First-principles data

ZrTa3W8 [P3m1, trigonal] was studied in r2SCAN meta-GGA, where its ρ_calc equals 16.52 g/cm³, its average nearest-neighbour interatomic distance equals 2.768 Å, its unit-cell parameter a equals 5.313 Å, its length of lattice vector c equals 8.652 Å, its mean nearest-neighbour (NN) distance of tantalum for a coordination number of 16 equals 3.141 Å and its mean nearest-neighbour (NN) distance of zirconium for a coordination number of 16 equals 3.154 Å.

Neutral antisite Cu on the Ni sublattice in CuCoNiS4 [Imma, orthorhombic] (28-atom supercell) was studied in DFT (PBEsol), where its mean density of states in a window of roughly ±0.4 eV centred on E_F equals 0.506 states/eV per atom.

Within OFR2, P substituting for O (site 10 of 10) in BaTa6O16 [Amm2] (6.25% P) is found to have a M_tot per cell of 1 μ_B and a largest local spin magnetic moment μ_spin of 0.348 μ_B.

Within HSE06 hybrid DFT, a neutral vacant Te site in K2BeGeTe4 [I-4, tetragonal] (vs. pure elements, 32 atoms/cell) is found to have an energy of formation of 1.18 eV.